DFT results

| compound | case | theory | remark | reaction energy (from the separated reactants to the adsorbed products) [eV] |
|---|---|---|---|---|
| clean ruthenium (0001) surface | reaction Ru(tmm)(CO)3 → Ru(tmm)(CO)2* + CO* (Ru(tmm)(CO)3 = tricarbonyl(trimethylenemethane)ruthenium) at a full inhibitor layer of HCOOH (bound by HCOOH → CHO2* + ½ H2; 7.6 per nm²), less one molecule per cell,, in-plane cell area 1.57 nm² | optB88-vdW//r2SCAN+rVV10 | not checked against measurements; the inhibitors move aside, over an unknown barrier | -0.34 |